Crystal	Symmetry	Theory	Result
GeS₂	I4̄2d, No. 122	DFT-PBEsol	lowest Γ-point phonon frequency excluding acoustic modes (imaginary reported as negative) 89.13 cm-1
TaRuBi	F4̄3m, No. 216	DFT-PBEsol	lowest Γ-point phonon frequency excluding acoustic modes (imaginary reported as negative) 138.0 cm-1; refractive index difference n_e − n_o 0.000
In2AlP2As	I-4m2	DFT-PBEsol	lowest Γ-point phonon frequency excluding acoustic modes (imaginary reported as negative) 53.42 cm-1
Hf₂NiSn₃	R3̄m, No. 166	DFT (LDA)	lowest Γ-point phonon frequency excluding acoustic modes (imaginary reported as negative) -54.44 cm-1